Calculated properties

Compound  Space group  System  Functional  Remark  Result  measured
CoCp(CO)2 adsorbed on Al/Co-terminated CoAl(110)  -  -  optB88-vdW//rev-vdW-DF2  the same calculation in rev-vdW-DF2 missed its lab check; the program warned about an electronic state  adsorption energy ΔE_ads (exothermic negative) -2.83 eV; formation energy taking Co(s), CH₄(g), H₂O(g) and H₂(g) as the reference states 6.74 eV  -
interstitial H in amorphous Ga-Zn oxide (Ga:Zn = 1:1)  -  162-atom sample no. 6  HSE06  a learned potential made the glass; not checked against measurements; the RPA puts such levels lower in energy  (+1/-1) transition level below the conduction band minimum (most stable site for each charge state, hydride only for charge -1) -0.43 eV; trap depth below EC of the (+1/-1) level, with the energetically preferred site taken for each charge -0.31 eV  -
amorphous Ta₂O₅ with 4.7 OH/nm²  -  (benzene)(1,3-cyclohexadiene)ruthenium adsorbed, 1.27 nm² cell, gas at 10 Pa  transition-state theory on r2SCAN+rVV10  not checked against measurements; one patch of a glass that a learned potential made; the slab has a lower form  log₁₀ of the equilibrium fractional surface coverage of the undissociated molecule at 250 °C, reactions excluded -3.2  -
amorphous In-Zn oxide (In:Zn = 1:3)  -  In atom (bonded to 6 O; 2.79 Å from the defect) at interstitial H (charge -1; as H on metal; nearest metals Zn at 1.6 Å, Zn at 1.7 Å, In at 2.7 Å, Zn at 2.7 Å and In at 2.8 Å)  HSE06 on r2SCAN geometries  such values missed their lab check, which had only other elements; a learned potential made the glass; usually not the lowest form at this charge  quadrupole coupling constant C_Q of ¹¹⁵In -87 MHz  -
reaction Mo(cyclo[C(CHCH3)CHCHCHCHCH])(PhEt)* → Mo(PhEt)* + cyclo[C(CHCH3)CHCHCHCHCH]* on Mo(111)  -  PhEt: ethylbenzene  optB88-vdW//rev-vdW-DF2  this method puts whole depositions too far uphill  reaction energy with each species adsorbed separately -0.43 eV  -
the reaction Rh(cod)(Cp)* + O* → Rh(cyclo[CCH2CH2CHCHCH2CH2CH])(Cp)* + OH* on Rh(211)  -  cod: 1,5-cyclooctadiene  optB88-vdW//rev-vdW-DF2  this method puts whole depositions too far uphill  reaction energy with each species adsorbed separately -1.65 eV  -
gaseous IrO2Br⁺  -  doublet, cation of: bromodioxoiridium  ωB97X-D3(BJ)  -  charge on the Ir atom from Hirshfeld population analysis (HPA) 0.77 e; q_Hirshfeld per O atom -0.06 e; charge on the Br atom from Hirshfeld population analysis (HPA) 0.35 e; Ir Hirshfeld spin population 0.35; spin population (Hirshfeld) of each oxygen atom 0.10; Br Hirshfeld spin population 0.45  -
zinc-blende GeSi  F4̄3m, cubic  Sn substitutional on Si, ordered model, neutral  HSE06 (partly with r2SCAN force constants) + T-matrix and Boltzmann transport  the same calculation in r2SCAN missed its lab check; the real, disordered material conducts heat much less well  defect concentration giving ΔκL/κL,0 = −10% at 300 K 2.3e+18 per cm³; defect concentration giving ΔκL/κL,0 = −50% at 300 K 5.7e+19 per cm³  -
amorphous SiO₂ with 4.1 OH/nm²  -  reaction O-H* + Ru(dmbd)(CO)3 → O-Ru(CO)3(dmbd·H)* (Ru(dmbd)(CO)3 = tricarbonyl(2,3-dimethylbutadiene)ruthenium) at a full inhibitor layer of (dimethylamino)trimethylsilane (bound by SiMe3(NMe2) + H* → SiC3H9* + C2H7N; 2.8 per nm²), 1.45 nm² cell  HSE06-D3(BJ)//r2SCAN+rVV10  not checked against measurements; one patch of a glass that a learned potential made; the slab has a lower form  ΔE, separated reactants → adsorbed products 1.57 eV  -
Os_Mo point defect in suspended monolayer 2H-MoS₂  -  -  r2SCAN+rVV10 with spin–orbit coupling  such values missed their lab check  (0/-1) level relative to the valence band maximum 1.90 eV; (0/-1) level's depth below the conduction band minimum -0.17 eV; charge-state transition energy E(0/-1) on the absolute vacuum scale -4.22 eV  -
4H-SiC  P63mc  Mg on Si's site next to interstitial O, 4H polytype, charge 0, Cs symmetry  RPBE at r2SCAN's lattice  -  length of the defect's O-C bond 1.327 Å  -
a-InGaZnO₄ model prepared by cooling at 270 K/ps  -  O atom (bonded to 2 Ga and 1 Zn; 3.35 Å from the defect) at an O vacancy holding one H (charge +1; as H on metal; the missing O was bonded to 1 In and 3 Zn; nearest metals Zn at 1.9 Å, Zn at 1.9 Å, Zn at 2.3 Å, In at 2.4 Å and Ga at 3.6 Å)  HSE06 on r2SCAN geometries  such values missed their lab check; a learned potential made the glass  ¹⁷O quadrupole coupling C_Q (eQV_zz/h) 5.48 MHz  -
bond cleavage in MoO(NH)Cl₂* yielding Mo(NH)Cl₂* and O* on the Mo/N-terminated (001) facet of β-phase Mo₂N  -  -  rev-vdW-DF2  this method puts whole depositions too far uphill  reaction energy with each species adsorbed separately 0.97 eV  -
non-crystalline In–Ga–Zn oxide with [In]:[Ga]:[Zn] = 3:1:1  -  O atom (bonded to 4 In; 3.47 Å from the defect) at an O vacancy (charge 0; the missing O was bonded to 2 In and 1 Ga; nearest metals Ga at 1.6 Å, In at 1.9 Å, In at 2.6 Å, In at 3.5 Å and In at 3.7 Å)  r²SCAN  such values missed their lab check; a learned potential made the glass; it may ionize in a larger cell  ¹⁷O quadrupole coupling C_Q (eQV_zz/h) 2.55 MHz; EFG asymmetry parameter η 0.55  -
hafnon (HfSiO₄)  -  Cl interstitial  r²SCAN  this charge state isn't settled  nearest-neighbour Cl–O distance, charge state +4 1.52 Å; nearest-neighbour Cl–O distance, charge state +1 1.84 Å; nearest-neighbour Cl–O distance, charge state 0 2.10 Å; nearest-neighbour Cl–Si distance, charge state -1 2.22 Å  -
monoclinic HfO2  P21/c  La on Hf's site, charge 0, spin 1/2, about C1 symmetry, nucleus: Hf with 7 O at 2.00 to 2.30 Å, 2.1 Å from the atom with the most spin  HSE06  the isotropic part lacks core polarization  principal component of A(¹⁷⁷Hf) with the smallest absolute value -21.6 MHz; ¹⁷⁷Hf principal hyperfine coupling constant (middle by magnitude) -23.6 MHz; principal component of A(¹⁷⁷Hf) with the largest absolute value -26.0 MHz  -
clean W(110)  -  reaction Hf(MeCp)2Me(OMe) → Hf(MeCp)2(OMe)* + Me* (Hf(MeCp)2Me(OMe) = methoxo(methyl)bis(methylcyclopentadienyl)hafnium) at a full inhibitor layer of trimethoxy(propyl)silane (bound by Si(nPr)(OMe)3 → SiC5H13O2* + CH2O* + ½ H2; 2.0 per nm²), less one molecule per cell,, 1.48 nm² cell  r2SCAN+rVV10  not checked against measurements; other bonds change too; the reference layer relaxed to a lower form  ΔE, separated reactants → adsorbed products -1.65 eV  -
Ti₅Si₃  P6₃/mcm, hexagonal  (101̄0) surface, outer planes as cut: Ti2/Ti2/Si2/Si2 at depths of 0.0/0.5/0.9/2.3 Å  rev-vdW-DF2  not checked against measurements  vacuum work function 3.92 eV  Ti5Si3 (P63/mcm): work function = 3.71 eV
Cu/1H-WS₂ free-standing monolayer with two adjacent top-face S monovacancies (one Cu atom)  -  where it lands from above, in a periodic sheet of 79 atoms  r2SCAN+rVV10  -  HOMO level, with the atom-side vacuum level as zero -4.93 eV; LUMO energy relative to the vacuum level on the atom's side -4.58 eV  -
removal of one bromine atom from an isolated IrOBr₃ molecule to leave IrOBr₂  -  -  PBE0-D3(BJ)//ωB97X-D3(BJ)  not checked against measurements  bond dissociation energy D_0 1.79 eV  -
the gas-phase ion-pair formation e⁻ + AlMe3(CO) → AlMe2(CO)⁺ + CH3⁻ + e⁻  -  -  CCSD(T)//ωB97X-D3(BJ)  not checked against measurements  Eth (thermochemical, 0 K) 9.23 eV  -
a free-standing (100) film of 6 cation layers cut from monoclinic (P21/c) ZrO2  -  with 2 H2O taken up on each face per 28 Å² cell  r2SCAN+rVV10  not checked against measurements; sensitive to the arrangement of H; the k-mesh can miss a band edge  Eea relative to the bulk conduction-band edge (mean of both sides) 2.64 eV  -
reaction Al(EtCp)I2* → AlI2* + (EtCp)* on Al/Ir-terminated IrAl(110)  -  -  RPBE//rev-vdW-DF2  this method puts whole depositions too far uphill  reaction energy with each species adsorbed separately -0.06 eV  -
CHCHCH(ads) → CHCHC(ads) + H(ads) on Al-terminated RuAl(100)  -  -  harmonic transition-state theory on RPBE//rev-vdW-DF2  -  200 °C forward rate constant, log10(k/s⁻¹) -3.7; 300 °C forward rate constant, log10(k/s⁻¹) -0.8; 400 °C forward rate constant, log10(k/s⁻¹) 1.3; lg(k_rev/s⁻¹) at 300 °C, site-normalised, unit coverages 5.6  -